Calculated properties

Compound & Space group & System & Method & Remark & Result \\
\hline
amorphous HfO2 with 6.7 OH per nm² & - & reaction O-H* + HfCp(NMe2)3 → O-Hf(C5H5)(NMe2)2* + HNMe2 (HfCp(NMe2)3 = (cyclopentadienyl)tris(dimethylamido)hafnium) at a full inhibitor layer of pyrrole (bound by pyrrole + OH* → C4H4N* + H2O; 3.3 per nm²), 1.19 nm² cell, gas at 10 Pa & transition-state theory on HSE06-D3(BJ)//r2SCAN+rVV10 & not checked against measurements; one patch of a glass that a learned potential made; with estimated vibrations & log10 k$_{fwd}$ (k$_{fwd}$ in s⁻¹, adsorbed reactant) at 250 °C -7.5 \\
NiSi & Pmmn & relaxed using the r2SCAN functional, a the shortest axis and c the longest & LAK & - & Sharvin conductance per unit area through the (001) plane 0.585 ×10¹⁵ S/m²; Sharvin conductance per unit area through the (100) plane 0.497 ×10¹⁵ S/m²; Sharvin conductance per unit area through the (010) plane 0.474 ×10¹⁵ S/m²; Sharvin conductance per unit area through the (110) plane 0.490 ×10¹⁵ S/m²; Sharvin conductance per unit area through the (101) plane 0.559 ×10¹⁵ S/m²; Sharvin conductance per unit area through the (011) plane 0.537 ×10¹⁵ S/m² \\
the reaction CH3CC* → CH2CC* + H* on Al-terminated θ-CuAl2(001) & - & - & rev-vdW-DF2 & this method missed its lab check; the surface itself rearranges & forward barrier E$_{a}$,fwd, referenced to the adsorbed reactant 1.16 eV \\
interstitial H in amorphous In-Zn oxide (In:Zn = 5:1) & - & 174-atom sample no. 1, Fermi level at the conduction band minimum, against ½H2 & DD-PBE0 & a learned potential made the glass; not checked against measurements & E$_{f}$ at the most stable site (q = +1) -1.23 eV; defect formation energy at the lowest-energy site (q = -1, only the hydride counted for q = -1) 0.63 eV \\
bare IrO2(110) & - & etch step Cl2(g) → 2 Cl (each on 1 Ir) (Cl2 breaking its Cl-Cl bond), 1.20 nm² cell & r2SCAN+rVV10 & - & change in zero-point energy on adsorption, before reaction 0.04 eV; zero-point contribution to the reaction energy, referenced to the separated reactants and taken to the product 0.06 eV \\
α-cristobalite SiO$_{2}$(101) surface with 4.9 single silanol groups per nm² & - & C atom (in C6H18HfN3; bonded to 3 H and N; one of 2 alike) of the adsorbed product of the step O-Hf(NEtMe)3* + NH3 → O-Hf(NH2)(NEtMe)2* + HNEtMe (earlier: Hf(NEtMe)4 binds at O-H and loses NEtMe as HNEtMe), surface concentration Γ = 0.61 nm⁻² & PBEsol ΔSCF on r2SCAN+rVV10 geometries & not checked against measurements; the product may have lower forms & change in C 1s binding energy from its value for C bonded to 3 H and one N in tetrakis(ethylmethylamido)hafnium(IV) vapour 0.02 eV \\
hexagonal La2O3 & P-3m1 & vacancy of O, in its lowest form at each charge & DD-r2SCAN & the supercell may bias an open shell's anisotropy; not checked against measurements & dE_f/dε_∥ ((001) biaxial strain, tension positive, charge state +1, E$_{F}$ = E$_{VBM}$) -55 meV/%; formation energy strain slope, uniaxial tension ∥ [100], q = +1, E$_{F}$ − E$_{VBM}$ = 0 -11 meV/% \\
near-interface Ge dangling bond with two Si and one Ge back-bonds at SiO$_{2}$ on strain-relaxed Si$_{0.5}$Ge$_{0.5}$(001) & - & 0.9 Å into the Si0.5Ge0.5 from interface 1, total charge +1, reaction: Ge-H + H on an anion → bare Ge + H2 & HISS & one path at one site in one model; the same calculation in HSE06 missed its lab check & transition-state energy relative to an isolated neutral dangling bond, gas-phase H$_{2}$ and a hole at the valence-band maximum of Si$_{0.5}$Ge$_{0.5}$ 0.80 eV; final-state energy E$_{FS}$ measured from the separated neutral dangling bond, gas-phase H$_{2}$ and hole at the top of the Si$_{0.5}$Ge$_{0.5}$ valence band 0.18 eV \\
elementary step C$_{2}$H$_{2}$_ad → 2 CH_ad on Rh(111) with an O precoverage of 11.9 × 10¹⁴ atoms/cm² & - & A = 1.01 nm² & r2SCAN+rVV10//rev-vdW-DF2 & not checked against measurements; the layer rearranges into a higher form than its reference, and a lower one may exist; the slab's lower magnetic state isn't used & reaction energy with each species adsorbed separately 0.16 eV \\
AlN(0001), with NH2 on three in four of the top Al atoms and NH3 on the rest & - & reaction N-H* + MoO2Cl2 → N-MoOCl2(OH)*, 1.00 nm² cell, gas at 10 Pa & transition-state theory on ωB97M-V//r2SCAN+rVV10 & r2SCAN+rVV10 missed its lab check on sticking probabilities; a higher saddle may lie on the way; includes a surface proton's move; other bonds change too; the polar slab has an unscreened field; with estimated vibrations & log10 k$_{fwd}$ (k$_{fwd}$ in s⁻¹, adsorbed reactant) at 250 °C 8.6 \\
Ti in place of one Si atom in the top plane of the Si/Ti-terminated C54-TiSi2(131) surface & - & axis convention a < b < c & RPBE on rescaled rev-vdW-DF2 geometries & the same calculation in rev-vdW-DF2 missed its lab check on pure metals & E$_{f}$(Ti_Si) with respect to solid Ti and Si 0.92 eV; segregation energy ΔE$_{seg}$ referenced to a like site 4.6 Å beneath the surface (negative values favour this site) 0.08 eV \\
gaseous SeMeBr & - & name: bromo(methyl)selenium & B2GP-PLYP-D3(BJ)//ωB97X-D3(BJ) & not checked against measurements & IP_vert 8.66 eV; ionization energy (adiabatic) 8.59 eV; electron affinity (vertical) 0.31 eV; adiabatic electron affinity E$_{ea}$ 1.58 eV \\
clean NiAl(110) surface & - & surface Ni atom (bonded to 6 Al and 4 Ni, and to O of the adsorbate; 0.1 Å below the adsorbate-free surface's top heavy atom) beside adsorbed atomic O, surface concentration Γ = 1.08 nm⁻² & RPBE ΔSCF on r2SCAN+rVV10 geometries & its lab check passed, but had no case like this & E$_{B}$(Ni 2p3/2) (E$_{F}$ = 0, calibrated to one experimental line) 852.44 eV; ΔBE(Ni 2p3/2) vs. the substrate peak -0.43 eV \\
an O vacancy holding two H in amorphous In-Ga-Zn oxide (In:Ga:Zn = 3:2:1) & - & mean over sites & DFT-HSE06 & a learned potential made the glass; not checked against measurements; the RPA puts such levels lower in energy & E$_{CBM}$ - E(+2/0) -0.74 eV; E$_{c}$ − E(+2/0), both charge states taken after any downhill hop -0.68 eV \\
gaseous isopropoxodimethylaluminium (AlMe2(OiPr)) & - & C atom (bonded to H, O and 2 C), single molecule in vacuum & HSE06 ΔSCF on r2SCAN+rVV10 geometries & its lab check passed, but lacked some of these elements & C 1s BE (vs. E$_{vac}$, one-point calibration to experiment) 291.94 eV; carbon 1s core-electron binding energy shift (ΔCEBE) from C bonded to 4 H in gaseous CH$_{4}$ 1.10 eV \\
(001)-oriented SrRuO$_{3}$/P4mm-PbTiO$_{3}$/SrRuO$_{3}$ heterostructure with SrO-terminated electrodes under short-circuit boundary conditions & - & 9 cation planes thick, ending in TiO2, cubic perovskite SrRuO3 strained to fit the film, abrupt single-domain model, polarity named as it started, at the interface that the polarization points away from & r2SCAN+rVV10 & not checked against measurements; the film lost most of its polarization as it relaxed & number of contacts from film Ti to electrode O, normalized by interface area 6.6 per nm²; shortest distance from a film titanium atom to an electrode oxygen atom 1.93 Å; average Ti–O contact length (Ti in the film, O in the electrode) 1.93 Å; number of contacts from film O to electrode Sr, normalized by interface area 26.6 per nm²; shortest distance from a film oxygen atom to an electrode strontium atom 2.72 Å; average O–Sr contact length (O in the film, Sr in the electrode) 2.72 Å \\